First-principles data

Formula; Symmetry; System; Functional; Remark; Result
bare AlN(10-10); -; "C atom (in C3H9Si; bonded to 3 H and Si; one of 2 alike) of reacted SiMe3Cl (split into C3H9Si (on Al and N) and Cl (on Al)), coverage 1.08 per nm²"; HSE06 ΔSCF on r2SCAN+rVV10 geometries; "its lab check passed, but had no case like this; other products may be lower"; carbon 1s ionisation energy referred to the adsorbate-free surface's vacuum level after calibration against a single measured line 288.81 eV
wurtzite GaN with Ca on 25% of the cation sites and Ta on 12.5% of the cation sites; -; stress-free, one quasi-random Ga30Ca12Ta6N48 cell; DFT (r2SCAN); "not checked against measurements; functionals disagree widely"; thickness-mode electromechanical coupling coefficient kt² 0.0 %
amorphous Ga2O3; -; "O atom (neighbours Ga at 1.86 Å (which has 4 O), Ga at 1.87 Å (3 O), Ga at 1.91 Å (4 O); 3.36 Å from the defect) at an O vacancy holding one H (charge 0; as H on metal; the missing O was bonded to 3 Ga; nearest metals Ga at 1.7 Å, Ga at 2.0 Å, Ga at 2.2 Å, Ga at 3.0 Å and Ga at 3.4 Å)"; LAK on r2SCAN geometries; "not checked against measurements; a learned potential made the glass; this form is never the stable one in HSE06"; "¹⁷O isotropic hyperfine coupling constant -73.2 MHz; principal ¹⁷O HFCC (smallest in magnitude) -60.9 MHz; principal value of A(¹⁷O) with the second-largest magnitude -61.2 MHz; oxygen-17 principal hyperfine parameter A of largest magnitude -97.6 MHz"
unsupported 8-cation-layer (001) slab cleaved from ferroelectric o-Hf0.5Zr0.5O2 (Pca21); -; [001] polar axis, Hf and Zr on alternating atomic planes, coverage per 26 Å² of 1 OH⁻ (positive face) and 1 H⁺ (negative face); r2SCAN+rVV10; "not checked against measurements; sensitive to the arrangement of H"; ΔE_vac (P+ surface minus P− surface) 0.26 eV
reactant complex of the gas-phase protolysis Rh(acac)(cod) + HCOOH → Rh(HCOO)(cod) + Hacac; -; "singlet; Hacac: acetylacetone (enol), acac: acetylacetonate, cod: 1,5-cyclooctadiene"; ωB97X-D3(BJ); -; "Rh-O internuclear distance for the bond broken in going from reactants to products 2.05 Å; Rh-O Mayer bond order (bond broken by the reaction) 0.58; H-O internuclear distance for the bond broken in going from reactants to products 1.00 Å; H-O Mayer bond order (bond broken by the reaction) 0.90; r(Rh–O) for the bond made in the reaction 4.06 Å; Rh-O MBO (bond formed on reaction) 0.00"
IGZO; P2/m; Ir at the Ga position, ordered cation arrangement, most stable geometry at each charge q; DD-r2SCAN; "the supercell may bias an open shell's anisotropy; not checked against measurements"; "lowest principal value of the force dipole tensor at defect charge q = +1, Fermi level at the top of the valence band (positive when it dilates the crystal) 4.0 eV; elastic dipole tensor, middle principal component, q = +1, EF at VBM, positive if the defect expands the lattice 8.6 eV; highest elastic dipole principal value for the defect with charge +1, Fermi level at the top of the valence band (expansion positive) 10.0 eV"
reorganized amorphous Si3N4 surface with NH2 and NH terminations after displacement of 3.4 NH2 nm⁻² by Cl; -; reaction NH2(surface) + HCl(g) → Cl(surface) + NH3(g), lateral cell area of 1.16 nm²; r2SCAN+rVV10; "not checked against measurements; a rebuilt layer, which a real surface needn't reach; its edge-sharing tetrahedra may be unusually reactive; one patch of a glass that a learned potential made"; "mean reaction energy between zero coverage and this coverage -0.37 eV; average ΔE of reaction over the coverage range from 2.6 per nm² to the present coverage -0.18 eV"
free pair of neutral zinc and silver atoms; -; lowest-energy state found, zero impact parameter, as a function of c.m. collision energy; scalar-relativistic r2SCAN; not checked against measurements; "minimum approach distance at an energy of 1000 eV 0.619 Å; minimum approach distance at an energy of 3000 eV 0.4484 Å"
(31-43) twin interface in Zr (hcp); -; -; DFT (r2SCAN); "not checked against measurements; r2SCAN puts another bulk phase lower; the work of separation may be too high; may not be converged; may depend on the cell's size; the boundary is a wide layer"; work of separation of the interface 3.02 J/m^2
EtOH adsorbed on bare θ-TaN(0001), ending in Ta; -; non-dissociative adsorption, θ = 1.12 nm⁻²; rev-vdW-DF2; "the same calculation in r2SCAN+rVV10 missed its lab check; the surface is metastable, as it has a lower form; at best metastable, as a reacted form is lower in r2SCAN+rVV10"; electronic adsorption energy ΔE_ads, exothermic negative -1.05 eV
HF2⁻ attack on SiH3-OH in aqueous solution with Si–O bond cleavage; -; 3 added explicit waters, c(etchant) = 1 mol/L, along the associative path; LC-ωPBE-D3(BJ)/SMD//B3LYP-D4; this method missed its lab check; "Gibbs free energy of association of the separated reactants into the reactant complex at 25 °C 20.7 kJ mol⁻¹; G(TS1) − ΣG(isolated reactants) at 25 °C (Si–F bond formation and 2 H transfers) 61.5 kJ mol⁻¹; ΔG(INT1, adduct) at 25 °C relative to separated reactants 29.5 kJ mol⁻¹; ΔG(separated reactants → TS2) at 25 °C with 2 H transfers in TS2 35.4 kJ mol⁻¹; ΔG(IM2) relative to isolated reactants (adduct, T = 25 °C) 16.2 kJ mol⁻¹; ΔG of the product complex vs. separated reactants (25 °C) -4.6 kJ mol⁻¹"
a-Al2O3/a-In3GaZn2O8 stack; -; "In atom (bonded to 3 O at 2.11 to 2.21 Å and 1 Ga at 2.71 Å; 1.6 Å from the defect's centre; 1.0 Å into the amorphous In3GaZn2O8 from the interface) at an O vacancy (charge 0; 0.1 Å into the amorphous In3GaZn2O8 from the interface) in a stack"; HSE06 ΔSCF; "atoms' shifts narrowly missed their lab check; one small model of the interface; not converged with the cell's size"; EB − ⟨EB⟩ for In 3d (average taken inside the amorphous In3GaZn2O8 without the defect) 0.19 eV